Calculated properties

SrSbP (space group P4/nmm, #129) by PBE+D3 (remark: doubtful: the k-mesh, or the interpolation on it, may be too coarse) -> DOS within ~0.2 eV of EF 0.096 states/eV per atom
Pd2GeIn (space group C222, #21), external pressure of 5 GPa by PBEsol -> volume per atom 16.3 Å3/atom